Computed values

Calculations on the band of the symmetric C-H stretch of CH3 bonded to N (4 modes per cell) at the reacting site before the step O-Hf(C5H5)(NMe2)2* → O-HfH(C5H5)(NMe2)* + MeN=CH2 (earlier: HfCp(NMe2)3 binds at O-H and loses NMe2 as HNMe2) on SiO<sub>2</sub>(101) (α-cristobalite, 4.9 single silanols/nm²) (1.6 nm² cell) with r2SCAN+rVV10 (remark: such values missed their lab check in r2SCAN+rVV10) yield a lowest harmonic normal-mode frequency within the band of 2946 cm⁻¹ and a harmonic vibrational frequency of the band's highest mode of 2952 cm⁻¹.

With r2SCAN+rVV10, we obtain for the band of the Si-H stretch of SiH bonded to three Si (3 modes per cell) at the reacting site after the step SiH2Cl2(g) → SiHCl2* + H* (at two neighbouring top atoms (bare Si and bare Si)) on otherwise hydrogen-terminated Si(111) surface (1.2 nm² cell) (remark: the product may have lower forms) a lowest harmonic normal-mode frequency within the band of 2164 cm⁻¹ and a harmonic vibrational frequency of the band's highest mode of 2179 cm⁻¹.